| Formula | Space group | System | Theory | Remark | Voronoi spin population of the atom [electrons] |
|---|---|---|---|---|---|
| monoclinic hafnium oxide | No. 14 | (O_i–W_Hf) defect complex, charge +1, spin 1/2, about C1 symmetry, nucleus: Hf with 7 O at 2.05 to 2.27 Å, 3.05 Å from the atom with the most spin | PBEsol on HSE06 geometries | this charge is never the stable one | -0.006 |